Computed values

* Cd2Mg2S3Se [#8]: r2SCAN average distance from Cd to its 4 nearest neighbors 2.562 angstrom, average distance from Mg to its 4 nearest neighbors 2.496 angstrom
* CdZn3S2Se2 [#8]: HSE06 average distance from Cd to its 4 nearest neighbors 2.549 angstrom, average distance from Zn to its 4 nearest neighbors 2.431 angstrom
* Rh2Cd3In [Fmmm]: r2SCAN average distance from Cd to its 4 nearest neighbors 2.735 angstrom
* K2SrCd2S4 [C2/m]: PBEsol average distance from Cd to its 4 nearest neighbors 2.562 angstrom
* NiCdSrK2S4 [#8]: PBEsol average distance from Cd to its 4 nearest neighbors 2.501 angstrom, average distance from Ni to its 4 nearest neighbors 2.332 angstrom
* MgZnCd3Te5 [P1]: PBEsol average distance from Cd to its 4 nearest neighbors 2.809 angstrom
* Zn2CdSe3 [I212121]: HSE06 average distance from Cd to its 4 nearest neighbors 2.659 angstrom
* CdZnMg2Te4 [#6]: r2SCAN average distance from Cd to its 4 nearest neighbors 2.828 angstrom, average distance from Zn to its 4 nearest neighbors 2.685 angstrom
* Hg2Cd3ZnSe4Te2 [#8]: r2SCAN average distance from Cd to its 4 nearest neighbors 2.693 angstrom, average distance from Zn to its 4 nearest neighbors 2.584 angstrom
* Cd2CuInSe4 [Cm]: r2SCAN average distance from Cd to its 4 nearest neighbors 2.642 angstrom
* MgCd3S2Se2 [Pm]: r2SCAN average distance from Cd to its 4 nearest neighbors 2.594 angstrom
* Cd6Te5Se [#8]: HSE06 average distance from Cd to its 4 nearest neighbors 2.813 angstrom